## HgB2CGe (Pmn21)
rSCAN results
N(E) within ~0.2 eV of EF: 0.175 states/eV per atom

## CoAg (P-6m2), -1.2% strain applied along the [1-100] axis
PBEsol results
N(E) within ~0.2 eV of EF: 1.179 states/eV per atom
Fermi velocity averaged over the Fermi surface: 2.983 10⁵ m/s
spin polarization around the Fermi energy: -74.65 %
maximum site-projected spin moment: 1.802 Bohr magnetons
strain energy Es: 1.101 meV/atom
stress along the uniaxial loading direction (positive for tension): -1.944 GPa

## Ti4In2CO (P-3m1)
r²SCAN results
N(E) within ~0.2 eV of EF: 0.528 states/eV per atom

## CoAs (cobalt monoarsenide) (P6_3/mmc)
r²SCAN results
N(E) within ~0.2 eV of EF: 0.592 states/eV per atom
Fermi velocity averaged over the Fermi surface: 5.107 10⁵ m/s